At the r²SCAN level, Ca3FeN3 in P63/m shows a theoretical energy band gap of 0.00 eV.
At the r²SCAN level, Mg2GeZnS4 in P4mm shows a formation energy of -1.03 eV/atom.
At the PET-OMAD-S (machine-learned potential) level, a free-standing 2D crystal of WMo2ReS8 (in-plane strain: +1.2%, biaxial) shows a strain-induced change in total energy of 3.745 meV atom⁻¹ and an average in-plane stress (tensile positive) of 1.769 N/m.
According to PBE, a free-standing 2D crystal of FeBrCl has a workfunction of 5.24 eV.
According to PBEsol, Ni5AuZn6 in Pmmm (+3% biaxial strain parallel to (100), zero out-of-plane strain) has a nearest-neighbor distance averaged over all atoms of 2.552 Å, a shortest Zn–neighbor distance in the first coordination shell of 2.520 Å and a maximum first-shell Zn–neighbour separation r_max of 2.979 Å.
According to r²SCAN, ScGa3O6 in Cm (ε_biax = +2% in the (001) plane) has a unit cell dimension a of 11.39 Å, a b of 3.116 Å, a c-axis length of 6.418 Å, a calculated density of 5.331 g/cc, a nearest-neighbor distance averaged over all atoms of 1.916 Å and a shortest O–neighbor distance in the first coordination shell of 1.843 Å.
According to MACE-MPA-0 (machine-learned potential), CuInPI in I212121 ([010], [001] shear strain component = +1.5%) has a strain-induced change in total energy of 0.268 meV atom⁻¹ and a τ of 0.205 GPa.
According to PBEsol, PtCd2Zn in P4/mmm (-1% uniaxial strain along [001]) (remark: doubtful) has a strain-induced change in total energy of 0.234 meV atom⁻¹ and a uniaxial normal stress (compression negative) of -0.297 GPa.